r2SCAN+D4 run on Hg2K2AsSb(11-20) (P3m1), film thickness 7.0 Å finished: EA = 3.57 eV
rVV10 run on Ga3In5Te4Se4 (Cm), sheet, 1 monolayer (remark: doubtful) finished: EA = 4.50 eV
MS1 run on SiTe (C2), sheet, 3-layer slab finished: EA = 3.44 eV
r2SCAN+rVV10 run on GaIn7Se5S3 (Pm), sheet, 1 monolayer (remark: doubtful) finished: EA = 4.20 eV
HISS run on W2S3Te (C2/m), sheet, 1 monolayer (remark: doubtful) finished: EA = 4.25 eV
PBEsol run on TaZrN3(100) (Pnma), film thickness 8.6 Å finished: EA = 4.84 eV
r2SCAN run on InAlBi2 (I-42d), (110) surface, 9.3 Å film finished: EA = 3.73 eV
PBEsol run on Au2SrSiSe4(010) (I222), film thickness 15.4 Å finished: EA = 4.05 eV
rev-vdW-DF2 run on Pt2SSe2Te (P2_1), sheet, 2-layer slab (remark: doubtful) finished: EA = 4.66 eV
HSE12 run on TlLiKSb(11-20) (R3m), film thickness 9.4 Å finished: EA = 2.68 eV
PBEsol run on BeCd3S2Te2 (R3m), (11-20) surface, 8.4 Å film finished: EA = 4.01 eV
PBEsol run on LaCsSTe(11-20) (R3m), film thickness 8.9 Å finished: EA = 2.18 eV
rMS-RPBEl run on Al5NP3As(100) (Imm2), film thickness 7.5 Å finished: EA = 3.96 eV
r2SCAN run on Cu2SiS3(110) (Cmc2_1), film thickness 16.3 Å finished: EA = 4.06 eV
r2SCAN run on CaCs2ClI3(010) (Immm), film thickness 6.0 Å finished: EA = 1.22 eV
HSE06 run on ReCr2O6 (P42/mnm), (101) surface, 8.0 Å film finished: EA = 3.76 eV
PBEsol+D3(BJ) run on AsP, sheet finished: EA = 4.11 eV
HISS+SOC run on CdLiPSe4(100) (I-4), film thickness 9.3 Å finished: EA = 3.44 eV
HSE06 run on Mg2SeTe(11-20) (R-3m), film thickness 10.0 Å finished: EA = 3.96 eV
HSE06 run on cubic CeO2(111), film thickness 12.5 Å finished: EA = 3.66 eV; vs experiment: CeO2 (Fm-3m): electron affinity = 4 eV (from conduction band minimum versus vacuum)
PBEsol run on BiSbSe3, sheet (remark: doubtful) finished: EA = 5.02 eV
r2SCAN run on Ag2SiAs2(110) (I-42d), film thickness 7.2 Å finished: EA = 3.98 eV
HISS run on BiLuO4(001) (P2/c), film thickness 8.1 Å finished: EA = 5.96 eV
rMS-RPBEl run on SnZrS3Se (Pmn2_1), sheet, 1 monolayer (remark: doubtful) finished: EA = 5.89 eV
TM run on PdBaCl4(010) (Pbcn), film thickness 18.6 Å finished: EA = 4.09 eV
r2SCAN run on Al2CaTe4, (100) film, ca. 12 Å thick, in the ordered crystal's own setting, outermost Te sites occupied by S finished: EA = 3.56 eV
HSE06+D3(BJ) run on Mo5S3Se7 (Cm), sheet, 2-layer slab (remark: doubtful) finished: EA = 4.06 eV
r2SCAN run on InCuSrSe3(001) (P2_1/m), film thickness 17.0 Å finished: EA = 4.51 eV
rVV10 run on CoCl3 (C2/m), sheet, 2-layer slab finished: EA = 5.67 eV
GAM run on ZnBaO2(100) (Pna2_1), film thickness 15.8 Å finished: EA = 0.99 eV
vdW-DF2 run on Ga3Al2P2Sb3 (R3m), (11-20) surface, 8.3 Å film finished: EA = 4.29 eV
r2SCAN+rVV10 run on CaO4Cl2, neutral O vacancy in a sheet, 28-atom cell (remark: doubtful) finished: EA = 1.74 eV